DFT results

At the r2SCAN + SOC level, Ni2Rh5Pt2 (space group C2/m) shows a MAE density of 2.80 MJ/m³, a magnetocrystalline energy of 0.30 meV per magnetic atom, an anisotropy field of 12 T, a magnetic hardness parameter of 3.24 and an upper bound on (BH)_max of 67 kJ/m³.
At the r2SCAN+U level, iron(II) dihydrogen diphosphate (space group C2/c) (at T = 300 K) shows a cutoff frequency for 50% of the phonon heat transport in 100 nm grains of 77 1/cm and a cutoff frequency for 90% of the phonon heat transport in 100 nm grains of 202 1/cm.
At the r2SCAN level, a-AsSbSeS (atomic ratio As:Sb:Se:S = 12:25:51:12) shows a zero-frequency dielectric constant of 17.709.
According to r2SCAN, the AlGaAs<sub>2</sub>/a-Ti<sub>0.7</sub>Y<sub>0.3</sub>O<sub>1.85</sub> interface (remark: a learned potential made the glass; this method failed its lab check) has a density ρ of the insulating film of 3.979 g/cm^3 and an optical dielectric constant of the insulator of 4.417.